First-principles data

At the DD-PBE0 on HSE06 geometries level, C_O-Ti_Hf in Hf1 O4 Zr1 [Pc] (polar orthorhombic phase, Hf and Zr in alternate (001) planes, charge -1, spin 1/2, on the O site with 2 Hf and 1 Zr at a mean 2.11 Å, about C1 symmetry, nucleus: Ti with 1 C at 1.90 Å and 6 O at 2.06 to 2.42 Å, part of the defect, 1.9 Å from the atom with the most spin) (remark: transition-metal guests' couplings missed their lab check; this charge is never the stable one; much of the isotropic part may be the PAW potential's error; the orbital term is left out, and may be large) shows an isotropic hyperfine parameter a for ⁴⁷Ti of 2.74 MHz.

According to r2SCAN on HSE06 geometries, Co_Ti in rutile (TiO2) (charge +1, spin 1, about C1 symmetry, nucleus: Ti with 6 O at 1.82 to 2.17 Å, 2.17 Å from the atom with the most spin) (remark: hardly checked against measurements for such a metal; this charge is never the stable one; in a test radical the isotropic part was over 25% off the all-electron value) has an isotropic hyperfine parameter a for ⁴⁷Ti of 1.63 MHz and a ⁴⁷Ti anisotropic hyperfine coupling b (A∥ = a + 2b) of -0.11 MHz.

At the PBEsol on HSE06 geometries level, Os_Ti in antiferrodistortive SrTiO3 (charge 0, spin 1, about C1 symmetry, nucleus: Ti with 6 O at 1.89 to 2.02 Å, 3.94 Å from the atom with the most spin) (remark: hardly checked against measurements for such a metal; some of the distortion may be the host's own) shows an isotropic hyperfine parameter a for ⁴⁷Ti of 1.21 MHz and a ⁴⁷Ti anisotropic hyperfine coupling b (A∥ = a + 2b) of -0.17 MHz.

According to hybrid DFT (HSE06), N_O-Ti_Hf in Hf1 O2 [Pca2_1] (charge 0, spin 1/2, on the O site with 3 Hf at a mean 2.10 Å, about C1 symmetry, nucleus: Ti with 1 N at 1.94 Å and 6 O at 2.03 to 2.28 Å, part of the defect, 1.94 Å from the atom with the most spin) (remark: transition-metal guests' couplings missed their lab check; this charge is never the stable one; the electron may be partly the host's own) has an isotropic hyperfine parameter a for ⁴⁷Ti of 4.56 MHz and a ⁴⁷Ti anisotropic hyperfine coupling b (A∥ = a + 2b) of 0.36 MHz.

At the PBEsol on HSE06 geometries level, Si on Al's site next to Ti on Al's site in wurtzite AlN [P63mc] (charge 0, spin 1, about C1 symmetry, nucleus: Ti with 4 N at 2.06 to 2.18 Å, part of the defect and with the most spin) (remark: transition-metal guests' couplings missed their lab check; much of the isotropic part may be the PAW potential's error; the orbital term is left out, and may be large) shows an isotropic hyperfine parameter a for ⁴⁷Ti of 22.4 MHz.

According to hybrid DFT (HSE06), Ti on Ga's site next to interstitial H in β-Ga2O3 [C2/m] (charge +1, spin 1/2, on the Ga site with 6 O at a mean 2.00 Å, about C1 symmetry, nucleus: Ti with 6 O at 1.95 to 2.21 Å, part of the defect and with the most spin) (remark: transition-metal guests' couplings missed their lab check; much of the isotropic part may be the PAW potential's error; the orbital term is left out, and may be large) has an isotropic hyperfine parameter a for ⁴⁷Ti of 45.0 MHz.

According to r2SCAN on HSE06 geometries, P on Si's site next to Ti on Si's site in beta-Si3N4 [P63/m] (charge -2, spin 1/2, about C1 symmetry, nucleus: Ti with 4 N at 1.93 to 1.99 Å, part of the defect and with the most spin) (remark: transition-metal guests' couplings missed their lab check; much of the isotropic part may be the PAW potential's error; the orbital term is left out, and may be large; in a test radical the isotropic part was over 25% off the all-electron value) has an isotropic hyperfine parameter a for ⁴⁷Ti of 14.2 MHz.

At the PBEsol on HSE06 geometries level, Ti_Zr-Vac_O in m-ZrO2 (charge +1, spin 1/2, on the O site with 3 Zr at a mean 2.09 Å, about C1 symmetry, nucleus: Ti with 6 O at 1.95 to 2.33 Å, part of the defect and with the most spin) (remark: transition-metal guests' couplings missed their lab check; much of the isotropic part may be the PAW potential's error; the orbital term is left out, and may be large) shows an isotropic hyperfine parameter a for ⁴⁷Ti of 10.0 MHz.

According to PBEsol on HSE06 geometries, Ti_Hf-Vac_O in zircon-type HfSiO4 (charge -1, spin 1/2, about Cs symmetry, nucleus: Ti with 7 O at 2.11 to 2.27 Å, part of the defect and with the most spin) (remark: transition-metal guests' couplings missed their lab check; much of the isotropic part may be the PAW potential's error; the orbital term is left out, and may be large) has an isotropic hyperfine parameter a for ⁴⁷Ti of 37.8 MHz.

According to DD-PBE0 on HSE06 geometries, Cl_C-Ti_Si in 4H-SiC [P6_3mc] (4H polytype, charge -1, spin 1, on the quasi-cubic site of C and the quasi-cubic site of Si, about Cs symmetry, nucleus: Ti with 4 C at 2.05 to 2.47 Å and 1 Cl at 2.37 Å, part of the defect and with the most spin) (remark: transition-metal guests' couplings missed their lab check; much of the isotropic part may be the PAW potential's error; the orbital term is left out, and may be large) has an isotropic hyperfine parameter a for ⁴⁷Ti of 23.8 MHz.